Formula, Case, Functional, Remark, Result
"free-standing Hf0.5Zr0.5O2 slab (parent phase: tetragonal P42/nmc, orientation: (112), cation layers: 5)", "Miller indices referred to a 3.6 × 3.6 × 5.2 Å cell, alternating Hf and Zr planes, clean surface", one-shot HSE06 on r2SCAN+rVV10 orbitals and geometries, "not checked against measurements; the film left that phase as it relaxed, and what it became depends on the search", slab energy in excess of the bulk crystal divided by the total area of both surfaces 1.525 J/m^2; energy with respect to the bulk monoclinic (P21/c) phase 824.1 meV per cation
monoclinic P21/c HfO2 with 6.25% cation-site Y doping and 1.56% of O sites vacant for charge compensation, "polar-phase (001) in-plane lattice, ε∥ = +1%, this phase in its lowest-energy epitaxial orientation, single quasirandom Hf30Y2O63 supercell", PBEsol, not checked against measurements, "mean static dielectric constant at fixed strain 18.7; static εzz at fixed strain, z along the film normal, the long axis along z and the twofold axis normal to z 15.7; one third of the trace of the optical dielectric tensor 4.90; lowest principal static κ at fixed strain 15.4; intermediate principal value of the clamped static dielectric tensor 20.2; largest eigenvalue of the static dielectric tensor at fixed strain 20.5"
an isolated pair of neutral Fe and Rh atoms, "lowest electronic state found, relative to the separate atoms", scalar-relativistic LDA, not checked against measurements, interaction potential at an internuclear distance of 0.6 Å 997.5 eV; interaction potential at an internuclear distance of 0.7 Å 536.8 eV; interaction potential at an internuclear distance of 0.8 Å 301.6 eV; interaction potential at an internuclear distance of 0.9 Å 175.2 eV; interaction potential at an internuclear distance of 1 Å 102.8 eV; interaction potential at an internuclear distance of 1.1 Å 59.36 eV
Si4O5N2/Si(001) interface, "interstitial H (charge 0; spin moment 1 μB; 0.4 Å into the Si from the interface; nearest its centre are H at 0.0 Å, Si at 1.5 Å and Si at 2.2 Å) in a stack", PBEsol on HSE06 geometries, atoms' shifts narrowly missed their lab check; one small model of the interface, defect-induced initial-state ΔEB(Si 2p) for one atom at a distance of 1.5 Å from the defect center -0.33 eV; defect-induced initial-state ΔEB(Si 2p) for one atom at a distance of 2.2 Å from the defect center -0.11 eV; defect-induced initial-state O 1s binding-energy shift averaged over 2 atoms 2.5 Å from the defect center -0.01 eV; defect-induced initial-state ΔEB(O 1s) for one atom at a distance of 2.9 Å from the defect center 0.05 eV; defect-induced initial-state ΔEB(Si 2p) for one atom at a distance of 3.0 Å from the defect center 0.01 eV; defect-induced initial-state ΔEB(O 1s) for one atom at a distance of 3.0 Å from the defect center 0.07 eV
amorphous ZrO2 layer between (001)-oriented TiN electrodes, O atom (bonded to 4 Zr at 2.05 to 2.50 Å; 4.4 Å into the amorphous ZrO2 from the electrode's outer plane) in a stack, LAK ΔSCF on r2SCAN geometries, "atoms' shifts narrowly missed their lab check; one small model of the interface; the stack has a lower, rebuilt form; the shift's zero is unsure by a few tenths of an eV", O 1s XPS chemical shift referenced to the average binding energy of amorphous ZrO2 sites 3 to 5.5 Å from the metal -0.34 eV
C15 SrPt2, r2SCAN lattice parameters and atomic positions, LAK + Boltzmann transport with a constant relaxation time, the same calculation in r2SCAN missed its lab check on Hall coefficients for a constant mean free path; the mean Hall coefficient's sign depends on the scattering that is assumed, low-field Hall coefficient R0 at T = 295 K 1.67 ×10⁻¹⁰ m³/C
"polar orthorhombic (Pca21) Hf0.5Zr0.5O2 with La on 6.25% of the cation sites, Sc on 6.25% of the cation sites and compensating vacancies on 3.12% of the O sites", "stress-free, one quasi-random Hf14Zr14La2Sc2O62 cell", r2SCAN+rVV10, the polar phase is strongly distorted, effective coordination number of lanthanum 7.5; average bond length of La 2.435 Å; effective coordination number of hafnium 6.6; average bond length of Hf 2.130 Å; effective coordination number of zirconium 6.5; average bond length of Zr 2.138 Å
α-cristobalite SiO2(101) surface with 4.9 Si-CH3 groups per nm², "O atom (in O3; bonded to O, and to Si of the surface) of reacted O3 (turned into CH3O3 (with CH3 from the slab, on Si)), adsorption density 0.61 nm⁻²", PBEsol ΔSCF on r2SCAN+rVV10 geometries, "not checked against measurements; other products may be lower; less sure, as electrons probably drifted into a level that the hole pulls down", O 1s binding energy shift relative to O bonded to O in gas-phase O3 -3.94 eV